{"formula": "quartz (O2Si)", "sg": "P3_221", "case": "Mg–N complex (Mg_Si–N_O), charge 0, spin 1/2, about C1 symmetry, nucleus: O with 1 Si at 1.56 Å and 1 Mg at 1.85 Å, 2.85 Å from the atom with the most spin", "xc": "DD-PBE0 on HSE06 geometries", "isotropic ¹⁷O hyperfine constant A_iso [MHz]": -3.49, "uniaxial hyperfine constant b of the oxygen-17 nucleus (A∥ = a + 2b) [MHz]": -2.40, "¹⁷O NQCC [MHz]": -2.50, "Voronoi spin population of the atom [electrons]": 0.012}
{"formula": "baddeleyite-type HfO2", "case": "Y atom occupying a Hf lattice site, charge +1, spin 1, about C1 symmetry, nucleus: O with 3 Hf at 2.04 to 2.16 Å, 2.7 Å from the atom with the most spin", "xc": "DD-PBE0 on HSE06 geometries", "remark": "a lower, rearranged state exists", "isotropic ¹⁷O hyperfine constant A_iso [MHz]": -6.22, "uniaxial hyperfine constant b of the oxygen-17 nucleus (A∥ = a + 2b) [MHz]": -6.72, "¹⁷O NQCC [MHz]": -1.44, "Voronoi spin population of the atom [electrons]": 0.079}
{"formula": "corundum (Al2O3)", "case": "Sb atom occupying an Al lattice site, charge +1, spin 1/2, about C3 symmetry, nucleus: O with 3 Al at 1.89 to 2.03 Å and 1 Sb at 2.11 Å, 2.11 Å from the atom with the most spin, mean of 3 alike", "xc": "PBEsol on HSE06 geometries", "remark": "this charge is never the stable one", "isotropic ¹⁷O hyperfine constant A_iso [MHz]": -28.7, "uniaxial hyperfine constant b of the oxygen-17 nucleus (A∥ = a + 2b) [MHz]": -8.15, "¹⁷O NQCC [MHz]": 2.53, "Voronoi spin population of the atom [electrons]": 0.049}